First-principles data

r2SCAN+rVV10 gives a short-circuited capacitor of monoclinic P21/c Hf0.5Zr0.5O2 (001) between O-terminated RuO2(100) electrodes (8 cation planes thick, ordered alloy, clamped to the polar phase's lattice, twofold axis a along the polar phase's long axis, rutile RuO2 strained to fit the film, abrupt single-domain model, at the wider of its two interfaces) (remark: not checked against measurements; the film reconstructed here) an area-normalised count of contacts from film hafnium to electrode oxygen of 5.0 per nm², a smallest interatomic separation between film-side Hf and electrode-side O of 2.10 Å, a mean separation of film Hf and electrode O atoms in contact across the interface of 2.17 Å, an area-normalised count of contacts from film hafnium to electrode ruthenium of 7.6 per nm², a smallest interatomic separation between film-side Hf and electrode-side Ru of 2.79 Å and a mean separation of film Hf and electrode Ru atoms in contact across the interface of 3.34 Å.